Calculations on a Ta-on-vanadium substitution in TiV₂Pt₉ (P4/mmm, #123) (substitution level 1/8) with r2SCAN meta-GGA yield a cell parameter a of 3.915 Å, a cell parameter along the c axis of 11.75 Å, an average nearest-neighbor distance at the 12-coordinate dopant site of 2.770 Å and a volume change per atom of 0.565 %.

With DFT (PBEsol), we obtain for an Au-on-Ni substitution in NiSi₂ (I4/mmm, #139) (12.5% Au-doped, under -0.75% (001) epitaxial strain) a cell parameter a of 3.783 Å, a cell parameter along the c axis of 5.661 Å, an average nearest-neighbor distance at the 8-coordinate dopant site of 2.498 Å and a volume change per atom of 3.958 %.

Calculations on Pt substituting for Ni (next to 8 Ni and 4 Si) in VNi6Si (P4/mmm) (8.33% Pt) with r2SCAN meta-GGA yield a cell parameter a of 3.535 Å, a cell parameter along the c axis of 7.066 Å, an average nearest-neighbor distance at the 12-coordinate dopant site of 2.533 Å and a volume change per atom of 3.750 %.

Calculations on a Ca-on-Ag substitution in LaAgOSe (P4/nmm, #129) (substitution level 1/8) with r2SCAN meta-GGA yield a cell parameter a of 4.155 Å, a cell parameter along the c axis of 9.576 Å, an average nearest-neighbor distance at the 8-coordinate dopant site of 2.941 Å and a volume change per atom of 2.979 %.